DFT results

Lu₄In₂O₉ (P-3c1) | r2SCAN+rVV10 | enthalpy of formation -3.20 eV/atom
Cu₂CdGeSe₂S₂ (Pmn2₁) | r2SCAN, of the electrons alone, at long wavelengths | double refraction 0.212 | refraction index 3.040
Fe₂O₂(TeO₃) (P2₁/c) | r2SCAN+U with the gap of HSE06, with independent particles | Im(ñ) of the film at 365 nm 0.05 | film refractive index at 365 nm 2.71
CdAlSbSe (R3m) | r2SCANh | enthalpy of formation -0.59 eV/atom
Ni₄Ta₂O₉ (P-3c1) | r2SCAN+U | computed energy gap 3.57 eV
SmMnSi₂ (Cmcm) | r²SCAN | enthalpy of formation -0.66 eV/atom
Hf3Fe8Ga (R3m) | r2SCAN+DMFT at 600 K with a fixed double counting | T_vis of a 10 nm metal film from DMFT 18 % | paramagnetic gap from the DMFT optics calculation 0.0 eV | DMFT optical conductivity integrated up to 0.5 eV, normalized to the band-structure value 93 % | DMFT absorption coefficient at 5000 nm 28.0 per μm | reflectance at a wavelength of 5000 nm from dynamical mean-field theory 84 % | solar absorptance α_s of a planar surface (DMFT) 36.7 %
YZrN (P-6m2) | r²SCAN | B_0 110 GPa
Zn₂Ge₂SbAs₃ (C2) | HSE06 | enthalpy of formation -0.17 eV/atom
(01-15) Ho₂RuZn₃ surface (R-3m) | r²SCAN | E_vac − E_F 3.73 eV
NaGaGe₂O₆ pyroxene | Boltzmann equation in r2SCAN | relative coherence contribution to the lattice thermal conductivity at room temperature (BTE, r2SCAN) 15.06 % | max/min LTC anisotropy at room temperature (DFT-r2SCAN + BTE) 1.53 | smallest principal value of the lattice thermal conductivity tensor at room temperature calculated with the r²SCAN functional 3.06 W m-1 K-1 | mean phonon Γ/ω at room temperature (r2SCAN BTE) 2.97 % | direction-averaged lattice contribution to the thermal conductivity at room temperature from Boltzmann transport theory at the r2SCAN level 3.71 W m-1 K-1
AgZnGaTe₃ (Cm) | Boltzmann equation in r2SCAN+rVV10 | coherence fraction κ_C/(κ_P + κ_C) at room temperature in vdW-corrected r2SCAN 2.15 % | max/min LTC anisotropy at room temperature (DFT-r2SCAN + BTE) 1.36 | 300 K lattice thermal conductivity (LTC) in the lowest-κ direction from r2SCAN Boltzmann transport calculations 2.55 W m-1 K-1 | mean relative phonon linewidth at room temperature (dispersion-corrected r2SCAN) 2.2 % | direction-averaged lattice contribution to the thermal conductivity at room temperature from Boltzmann transport theory at the r2SCAN level 2.94 W m-1 K-1
NaBaCe₂(CO₃)₄F (P6₃/mmc) | r2SCAN+U | ρ 4.50 g/cm³ | formation energy with respect to competing phases -4 meV per atom
(110) MnFe₃ surface (Pm-3n) | r²SCAN | surface energy σ 2.46 J m⁻²
CsNdCdTe₃ (Cmcm), temperature: 300, mass of: Cd, mass: 65.4 | Boltzmann equation in r2SCAN+rVV10, with Cd's mass set to 65.4 | directionally averaged κ_L at room temperature from the r2SCAN phonon BTE with one element's mass altered 0.94 W m-1 K-1 | lattice thermal conductivity along the most conductive direction at room temperature (BTE, r2SCAN, atomic mass of one element changed) 1.51 W m-1 K-1 | smallest principal component of the lattice thermal conductivity tensor at room temperature from the Boltzmann transport equation with r²SCAN and a modified mass for one element 0.39 W m-1 K-1 | κ_lat anisotropy ratio (max/min) at room temperature from the r2SCAN phonon BTE with mass substitution on a single element 3.84 | direction-averaged κ_L at room temperature without isotope scattering (r2SCAN phonon BTE, modified atomic mass for one element) 0.95 W m-1 K-1 | average phonon linewidth-to-frequency ratio at room temperature from the r2SCAN Boltzmann transport equation with the mass of one element modified 2.40 %
chalcopyrite MgSnP₂ | AMSET without the carriers' screening of phonons (r2SCAN's bands fitted to HSE06's, with spin-orbit coupling) | electron mobility at 900 K (AMSET) 40 cm²/Vs | maximum n-type power factor at 900 K (AMSET) 41.9 μW/(cm K²) | Seebeck coefficient calculated with AMSET at 900 K and an electron concentration of 10¹⁹ cm⁻³ -452 uV/K | peak dimensionless figure of merit for electron carriers at 900 K with an assumed phonon thermal conductivity κ_ph 1.56 | AMSET electron mobility along the second-best axis at 900 K 40 cm²/Vs | polar optical phonon scattering rate of electrons in the pure crystal at 900 K 86.9 per ps
wolframite-type scandium tantalate | r2SCANh (remark: without LO-TO splitting) | highest optical phonon frequency at Γ 843 cm-1
Hg₂ZnTe₃ (Cc) | HSE06 | computed energy gap 0.58 eV
CaPt₄Si₂ (P4₂/mnm) | PBEsol | room-temperature resistivity 27.5 micro-ohm cm
HfTeO5 (C2/c) | HSE06 | computed energy gap 3.96 eV
La4N3F (Cmmm) | r²SCAN | enthalpy of formation -1.94 eV/atom
GaNbO4 (C2/m), gap: HSE06, wavelength: 589, pitch: 265, height: 471 | r2SCAN with the gap of HSE06, with independent particles | film refractive index at 589 nm 2.05 | Im(ñ) of the film at 589 nm 0.00
AlB2-type tantalum diboride (P6/mmm) | r²SCAN | enthalpy of formation -0.68 eV/atom; vs experimental value: formation enthalpy -209.3 kJ/mol (hexagonal)
AgMg2AlS4 (Pmn21) | r2SCAN+rVV10 | computed energy gap 3.15 eV